{"formula": "TaAl2C3", "sg": "P-3m1", "xc": "HSE", "formation energy [eV per atom]": 0.06}
{"formula": "ZrTi3B4", "sg": "Pmm2", "xc": "GAM", "remark": "doubtful: it includes the strain energy of another functional's geometry", "formation energy [eV per atom]": -0.73}
{"formula": "Cd3ZnSeTe3", "sg": "Cm", "xc": "vdW-DF-cx", "remark": "doubtful: it includes the strain energy of another functional's geometry", "formation energy [eV per atom]": -0.35}
{"formula": "ordered ZnS0.2Se0.8", "sg": "R3m", "xc": "HSE", "formation energy [eV per atom]": -0.89}